* Ti6PtGe2 (space group P-62m), (10-10) surface, 6.2 Å film: PBEsol surface energy 2.30 J/m²
* MgSc2Ni(110) surface (space group P4/mmm), thickness t = 6.8 Å: LDA (remark: doubtful: it includes the strain energy of another functional's geometry) surface energy 1.30 J/m²
* CaPt2(10-10) surface (space group P6_3/mmc), thickness t = 9.3 Å: SOGGA (remark: doubtful: it includes the strain energy of another functional's geometry) surface energy 1.50 J/m²
* CdF2(110) surface (space group P4_2/mnm), thickness t = 14.5 Å: SevenNet-0 (machine-learned potential) surface energy 0.36 J/m²
* CrRh5(010) surface (space group Cmmm), thickness t = 11.2 Å: PBEsol surface energy 2.62 J/m²
* ordered Mg0.75Zn0.25O(010) surface (space group Cm), thickness t = 6.6 Å: LDA (remark: doubtful: it includes the strain energy of another functional's geometry) surface energy 1.55 J/m²
* ordered PbSe0.5Te0.5(100) surface (space group P4/nmm), thickness t = 8.9 Å: HSE12 (remark: doubtful: it includes the strain energy of another functional's geometry) surface energy 0.21 J/m²
* Ba5Zn4Ga(110) surface (space group P4/mmm), thickness t = 8.5 Å: r2SCAN surface energy 0.49 J/m²